Computed values

1. cubic BaCaFeNbO6 (space group No. 216), on the lattice of SrCaFeNbO6: revPBE calculated band gap 0.00 eV